Formula  Space group  Method  Electronic density of states near the Fermi level (within about 0.4 eV) [states/eV per atom]
Nb24Al27Co  R-3m  r²SCAN+SOC  0.540